First-principles data

1. Mg₃Ni₄ScTi₈O₂₄ [R3̄]: r²SCAN V/N 10.2 Å³/atom